According to PBEsol, Sc4SiGe3O14 [R-3m, no. 166] (remark: doubtful: the cell and its end members may not have kept one structure) has a Sc2Si2O7–Sc2Ge2O7 mixing energy (Fd-3m endmembers as reference) of 1.826 meV per atom.